Calculated properties

[r2SCAN+rVV10] Zn,W-codoped polar orthorhombic Hf0.5Zr0.5O2 (Pca2₁) with 6.25% Zn and 6.25% W on the cation sites, stress-free boundary conditions, one quasirandom Hf14Zr14Zn2W2O64 simulation cell, whole-cell polarization switching that swaps polar and spacer layers (remark: this method missed its lab check; another path to the same state is lower; real films switch at far lower fields): forward intrinsic coercive field (maximum-slope estimate from the switching path) = 12.7 MV/cm, E_c,int from the path's maximum slope, backward direction = 11.4 MV/cm
[LAK on r2SCAN geometries] Si3Ge (P-4m2) with Sb on 1.04% of the Si sites (3.8×10²⁰ cm⁻³), ordered alloy, periodic array of neutral dopants, site beside 2 Si and 2 Ge, at the undoped r2SCAN lattice, site symmetry mm2, no spin-orbit coupling (remark: not checked against measurements; another form is close in energy, and other methods may prefer it; the sampled k-points may miss some valleys): Fermi level relative to the conduction band minimum = 0.267 eV
[PBE0-D3(BJ) on r2SCAN+rVV10 geometries] glassy InGaZnO4, reaction Ga-O + H2O → Ga-OH + H-O of one molecule with one Ga-O bond, one site chosen for a low-lying TS, bond length 1.91 Å, attacked Ga neighbors: 5 O, leaving O neighbors: 2 Ga + 1 In, angles to the bond: 104°, 105° (remark: a learned potential made the glass; a higher saddle may lie on the way): calculated gamma-point energy gap of the simulation cell at the TS geometry = 3.33 eV
[DFT (r2SCAN)] 4H-SiC in #186, complex formed by a vanadium substitutional on Si and a C-on-Si antisite defect, 4H polytype, charge 0, C1 symmetry, local vibrational mode: the 5th highest of 6, mostly of atoms other than the defect's C, in a phonon gap: fraction of the mode's kinetic energy on one C atom 1.69 Å from the defect C atom = 0.35, fraction of the mode's kinetic energy on one C atom 1.63 Å from the defect C atom = 0.14, fraction of the mode's kinetic energy on one C atom 1.68 Å from the defect C atom = 0.08, fraction of the mode's kinetic energy on a nearby C atom (larger contribution of 2 such atoms) = 0.05, kinetic energy distribution (KED) fraction for the C atom in the defect = 0.03, fraction of the mode's kinetic energy on a nearby C atom (smaller contribution of 2 such atoms) = 0.03
[r2SCAN+rVV10] Ir(111) with no preadsorbed species, gain peak (mostly the antisymmetric deformation of CH3 bonded to C) in the infrared difference spectrum (after less before, reacting groups only, field normal to the surface, 20 cm-1 line width) of the step ZnEt2 → ZnEt* + Et*, cell covering 1.0 square nanometres (remark: not checked against measurements; noisy force constants; the product may have lower forms): increase in I_IR per cell, reported as one line of the same peak amplitude = 1.5 km/mol
[DFT (r2SCAN)] amorphous Ga-Zn mixed oxide with a molar Ga-to-Zn ratio of 1:2, Zn atom (bonded to 3 O and 1 H; to 4 O without the defect; 1.97 Å from the defect) at an O vacancy holding one H (charge +1; as H on metal; the missing O was bonded to 1 Ga and 3 Zn; nearest metals Ga at 1.9 Å, Zn at 2.0 Å, Zn at 2.5 Å, Zn at 2.6 Å and Zn at 3.5 Å) (remark: such values missed their lab check; a learned potential made the glass): ⁶⁷Zn NQCC (C_Q) = 33.3 MHz, η (EFG) = 0.76
[binary-encounter-Bethe (BEB) theory on G0W0 levels//ωB97X-D3(BJ)] gaseous WO3, name: tungsten trioxide (remark: not checked against measurements): Maxwellian EII rate coefficient at kT_e = 2 eV = 1.3e-16 m³/s, Maxwellian EII rate coefficient at kT_e = 3 eV = 1.3e-15 m³/s, Maxwellian EII rate coefficient at kT_e = 5 eV = 1e-14 m³/s, Maxwellian EII rate coefficient at kT_e = 10 eV = 5.8e-14 m³/s
[hybrid DFT (HSE06)] an N dangling bond (backed by two Si) with added H near the interface of Si3N4 on the polar faces of GaN, 3.4 Å into the amorphous Si3N4 from interface 2, the N face, (000-1), of GaN against Si3N4 (remark: one site in one model; a lower structure may be missing; not checked against measurements): passivation reaction energy relative to H2 molecules, with the Fermi level at GaN midgap (negative if exothermic) = -2.15 eV
[HSE06-D3(BJ)//r2SCAN+rVV10] H-terminated Si(100)-(2×1) with one H per dimer atom, reaction Si-H* + PO(OMe)3 → Si-PO(OMe)2* + MeOH (ligand exchange on a hydrogen-ended surface), calculated in a cell of 1.18 square nanometers (remark: its k-points omit Γ, so the gap may be too wide): slab LUMO energy relative to vacuum after the reaction step (any gaseous product removed) = -3.07 eV
[HISS] an O vacancy with added F near the interface of nitrided SiO2 on the polar faces of 4H-SiC, 0.6 Å into the amorphous SiO2 from interface 2, the C face, (000-1), of 4H-SiC against nitrided SiO2 (remark: one site in one model; shallow levels aren't counted; its depth differs with its charge): stable charge state at the VBM of 4H-SiC = 1 e, defect charge state with the Fermi level at the conduction band edge of 4H-SiC = -1 e
[r2SCAN ΔSCF] amorphous In-Ga-Zn oxide (In:Ga:Zn = 3:2:1), O atom (neighbours Ga at 1.88 Å (which has 4 O), Ga at 1.95 Å (5 O), In at 2.18 Å (6 O), Zn at 2.22 Å (5 O); 3.56 Å from the defect) at interstitial H (charge -1; as H on metal; nearest metals Ga at 1.6 Å, Zn at 1.8 Å, Ga at 2.9 Å, Ga at 3.2 Å and In at 3.4 Å) (remark: not checked against measurements; a learned potential made the glass; usually not the lowest form at this charge; without the cell's charged background, about 0.2 eV higher per unit of positive charge): O 1s core-level shift (CLS) from the mean O binding energy in the pristine film = 0.25 eV
[rev-vdW-DF2] adsorbate-free rutile-type TiO2(110), ordered monolayer of the carboxylic acid C13H10O2 (R-COOH → RCOO* + H*, R = biphenyl-4-yl, H* on a surface anion), 5.23 molecules/nm², 2 per cell (remark: this kind of calculation missed its lab check; sensitive to the slab's thickness; such tilts were far too large; not every molecule is bonded to the surface; protons moved, so the layer isn't quite the equation's product): average tail tilt angle from the surface normal = 1 °
[DFT (PBEsol)] fcc Cu (perfect crystal), T = 0 K, pulled ⊥ (320), fixed transverse lattice, no shear, minimal cell (no slip possible), σ > 0 in tension: σ_n at ε = 18% = 20.6 GPa, σ_n at ε = 21% = 21.7 GPa, σ_n at ε = 24% = 22.3 GPa, σ_n at ε = 27% = 22.7 GPa, σ_n at ε = 30% = 22.9 GPa, σ_n at ε = 33% = 23.1 GPa
[harmonic transition-state theory on r2SCAN+rVV10//rev-vdW-DF2] the reaction CH3CH(CH3)O* → CH3C(CH3)O* + H* on Co(0001) (remark: the same calculation in rev-vdW-DF2 missed its lab check on barriers): log10 of the rate constant of the forward reaction in s⁻¹ at 200 °C = 4.1, log10 of the rate constant of the forward reaction in s⁻¹ at 300 °C = 5.6, log10 of the rate constant of the forward reaction in s⁻¹ at 400 °C = 6.7, log10 of the reverse reaction rate per site in s⁻¹ at unit coverages and 300 °C = 7.6
[DFT (PBEsol)] Ni at the Σ13(510)[001] symmetric tilt GB in bcc Mo, segregant areal density 1.32 nm^-2 (remark: the same calculation in r2SCAN missed its lab check): strongest-binding-site segregation energy, relative to the most stable site in bulk Mo (negative if bound) = -1.54 eV
[binary-encounter-Bethe (BEB) theory on G0W0 levels//ωB97X-D3(BJ)] gaseous MoH4, name: molybdenum tetrahydride (remark: not checked against measurements): σ_ion (total, electron impact, 70 eV) = 7.72 Å², σ_ion (total, electron impact, 100 eV) = 7.33 Å², σ_ion (total, electron impact, 200 eV) = 5.67 Å², σ_ion (total, electron impact, 500 eV) = 3.27 Å², σ_ion (total, electron impact, 1000 eV) = 1.97 Å²
[LC-ωPBE] near-interface trivalent silicon (two Si back bonds, one O back bond), HfO2 on Si(001), 0.6 Å into the Si from interface 2, the lower (001) face of Si against HfO2, total charge 0, reaction: Si• + H2O → Si-OH + H (remark: one path at one site in one model; the released atom ends up bonded, not free; an end point may not be fully relaxed; more than one step, with one saddle converged; the path dips below its start; not checked against measurements): activation energy of the forward reaction = 1.15 eV
[BEEF-vdW on rescaled rev-vdW-DF2 geometries] O incorporated interstitially just under the mixed Co–Si termination of CoSi2(110), areal oxygen concentration 1.2 nm⁻², lowest-energy configuration with the atom 2.15–4.3 Å below the surface (remark: the same calculation in rev-vdW-DF2 missed its lab check on pure metals): E_abs (O reference: H2O(g) − H2(g), exothermic if < 0) = 1.34 eV, E − E(O on surface) = 2.54 eV
[harmonic transition-state theory on RPBE//rev-vdW-DF2] decomposition of surface-bound Rh(CH2CHCH2)3 to surface-bound Rh(CH2CHCH2)2(CH2CHCH) and H on Rh(111) already carrying 5.1 H adatoms per nm², 1.57 nm² of surface per periodic cell (remark: the barrier may be far too high, as the path may not begin at the reactant's lowest pose; the barrier may be too low, as DFT didn't follow the whole path; any barrier to entering the layer is left out; may be too fast, as any rise to the separated fragments isn't counted): log10 of the reactive uptake coefficient at 300 °C, excluding site blocking by the layer = -11.6
[RPBE on r2SCAN geometries] free sheet of graphene, one impact of a neutral 25 eV Kr atom, incident along the normal, aimed at a point 0.1 Å from the highest C atom, on a line that passes 0.10 Å from C at the top and 1.36 Å from C at the top, slab at 0 K, at the moment of the greatest force on the projectile (remark: not checked against measurements; one trajectory, not a mean): potential energy relative to the slab at rest and the projectile at infinity = 10.50 eV
[DFT (r2SCAN)] zinc-blende GaAs in F-43m, O on As's site next to interstitial H, charge +2, Cs symmetry, local vibrational mode: the highest of 5, mainly a stretch of O-H: kinetic energy distribution (KED) fraction for the H atom in the defect = 0.94, kinetic energy distribution (KED) fraction for the O atom in the defect = 0.06, angle of the mode eigenvector to a ⟨110⟩ axis at the defect's hydrogen atom = 17 °
[G0W0@ωB97X-D3(BJ)//ωB97X-D3(BJ)] gaseous MoF(NH2), name: amidofluoromolybdenum (remark: not checked against measurements): ionisation energy of occupied level 13, counted from the highest, degenerate levels grouped = 26.2 eV, ionisation energy of occupied level 14, counted from the highest, degenerate levels grouped = 34.3 eV
[r2SCAN+rVV10] Wulff shape of zinc blende (F-43m) ZnO, with water at a chemical potential of -1.5 eV from a free molecule's energy at 0 K, built from the faces (110) (remark: not checked against measurements): (110) facet share of the total surface area = 100 %
[r2SCAN+rVV10] germanium (100)-(2×1) surface with one SH group and one hydrogen atom per dimer and the groups lined up on one side of the row, band of the S-H stretch of weakly hydrogen-bonded SH bonded to Ge (one mode per cell) at the reacting site before the step S-H* + HfCl4 → S-HfCl3* + HCl, cell covering 1.3 square nanometres (remark: not checked against measurements): integrated IR absorption intensity per cell, polarised along the surface normal = 0.1 km/mol
[r2SCAN+rVV10] ZrO2, orthorhombic Pbca, antipolar, V_O site fraction 1.56%, uncompensated, lattice-matched to the (001) plane of the polar phase at +2% biaxial strain, in its own lowest-energy orientation, Zr32O63 supercell (remark: not checked against measurements): ΔE relative to the polar Pca2_1 film = -18.9 meV per formula unit
[RPBE//r2SCAN+rVV10] HfF4(-111), reaction HfCl* + F* + HCl(g) → HfCl2* + HF(g) at a top Hf atom (originally bonded to 6 F), 1.78 nm² cell (remark: not checked against measurements): reaction energy of ligand uptake = 0.34 eV
[HSE06 on r2SCAN geometries] amorphous In-Ga-Zn-O (In:Ga:Zn = 2:3:1), O atom (bonded to 3 In and 1 Ga at 1.90 to 2.34 Å), defect-free, melt-quenched sample 3 (remark: such values missed their lab check; a learned potential made the glass): ¹⁷O quadrupolar coupling constant C_Q = 2.64 MHz
[a mean-field microkinetic model on RPBE//rev-vdW-DF2 (worse than guessing on published processes)] thermal ALD of TiSi films on a (210)-oriented, Si-terminated TiSi substrate (b < c < a) by successive exposures to TiCl4 and SiH3CH3, doses: 10 Pa for 2 s then 100 Pa for 10 s, with 5 s purges (remark: this model missed its lab check; saturation is unsure, as dense layers rebuild the surface; no growth of TiSi, with solid C favoured; that may be false, as this functional puts deposition too far uphill): net number of Si atoms deposited per unit area per cycle at 100 °C = 0.00 atoms/nm², net number of Ti atoms deposited per unit area per cycle at 100 °C = 0.00 atoms/nm², net number of Si atoms deposited per unit area per cycle at 200 °C = 0.00 atoms/nm², net number of Ti atoms deposited per unit area per cycle at 200 °C = 0.00 atoms/nm², net number of Si atoms deposited per unit area per cycle at 300 °C = 0.00 atoms/nm², net number of Ti atoms deposited per unit area per cycle at 300 °C = 0.00 atoms/nm²
[r2SCAN with half a core hole] amorphous In-Ga-Zn oxide (In:Ga:Zn = 1:1:2), O atom (neighbours Zn at 1.89 Å (which has 4 O), Zn at 1.96 Å (4 O), In at 2.14 Å (5 O); 2.31 Å from the defect) at an O vacancy (charge +2; the missing O was bonded to 2 In and 2 Zn; nearest metals Zn at 2.3 Å, In at 2.3 Å, In at 2.3 Å, Zn at 2.8 Å and Zn at 3.2 Å), 1 eV broadening, energy scale calibrated to ZnO's measured peak (remark: not checked against measurements; a learned potential made the glass): oxygen K-edge photoabsorption cross section at peak 1 of 6 = 1.03 Mb, X-ray absorption cross-section σ at the 2nd of 6 O K-edge peaks = 0.95 Mb, maximum cross-section of the 3rd of 6 peaks in the O K-edge absorption spectrum = 0.84 Mb, σ_abs at the 4th of 6 O K-edge maxima = 0.59 Mb, σ_abs at the 5th of 6 O K-edge maxima = 0.62 Mb, σ_abs at the 6th of 6 O K-edge maxima = 0.55 Mb
[transition-state theory on r2SCAN+rVV10] zinc-blende ZnS(110), one H2S per outermost Zn, one in three present as SH + H, etch step *Zn + *SH + HF(g) + H2O(g) → *Zn-F + H2O(g) + H2S(g) (HF turning SH into H2S, with H2O as the proton's relay), simulation cell with a 1.22 nm² cross-section parallel to the surface (remark: not checked against measurements; a lower path may exist; the products lie above the transition state; the reference surface relaxed to a lower form): log10 of the surface reaction rate constant in s⁻¹ at 25 °C, from the adsorbed state = -4.9, log10 of the surface reaction rate constant in s⁻¹ at 250 °C, from the adsorbed state = 2.3, log10 of the surface reaction rate constant in s⁻¹ at 600 °C, from the adsorbed state = 6.1
[transition-state theory on HSE06-D3(BJ) on r2SCAN+rVV10 geometries] system of one C atom and an unsupported 1H-MoS2 monolayer with one vacant S site in its upper face (remark: not checked against measurements; bonds of the sheet break open; new bonds form within the sheet; a lower site may be missing; only between two bound sites, not for getting free; rough, by a factor of ten or more; no tunnelling): log10 of the escape rate through the sheet in s⁻¹ from where it lands coming from above, T = 25 °C = -58.0, log10 of the escape rate through the sheet in s⁻¹ from where it lands coming from above, T = 400 °C = -18.4
[rev-vdW-DF2] an adatom of Ti on free-standing monolayer WSe2 (2H) under 4% biaxial tension (remark: such values missed their lab check): charge-state transition level (+2/+1) referenced to the VBM = -0.29 eV, charge-state transition level (+2/+1) under the CBM = 1.38 eV, (+2/+1) charge transition level relative to the vacuum level = -5.71 eV